DFT results

r2SCAN+SOC predicts that Y3Zn2Ga (P-3m1) ((0001) plane strained biaxially by +1.6%) has a density of states within about 0.2 eV of the Fermi level of 0.736 states/eV per atom, an energy relative to the unstrained cell of 5.634 meV/atom and a mean in-plane stress, positive in tension of 2.413 GPa.

DFT (PBEsol) gives Y2Ru3Cu (R-3m) ((0001)-plane biaxial strain: +3.6%, cell clamped out of plane) a density of states within about 0.2 eV of the Fermi level of 1.188 states/eV per atom, an energy relative to the unstrained cell of 50.45 meV/atom and a mean in-plane stress, positive in tension of 12.15 GPa.